Calculated properties

We ran PBEsol on the ordered Ta₀.₁Nb₀.₉ (110) surface [P4/mmm] (6.9 Å thick film) (remark: doubtful) and found that its DOS near EF (about ±0.2 eV) is 1.360 states/eV per atom.
When a Mg dopant on a Sc site (site 2 of 2) in scandium lead zirconium oxide Sc₂PbZrO₆ [R3] (on 1 of 8 sublattice sites) is calculated with HSE06, the calculated largest gap near EF is 4.193 eV and the calculated E_LUMO − E_HOMO is 0.000 eV.